We ran PBEsol on a CuInP2S6-type monolayer of CuBiP2Se6 at the transition state of uniform reversal with its dipole like the polar form's (the polar form is taken with its dipole pointing up, in an applied vertical field D/ε0, positive upward, atoms held fixed) (remark: not checked against measurements) and found that its energy relative to its polar form at 2 V/nm is 43.17 meV per 10-atom cell.